DFT results

With DFT-r2SCAN, we obtain for B2 RuAl (Pm-3m) a r2SCAN resistivity of a square wire of width 8 nm at 300 K of 11.6 micro-ohm cm.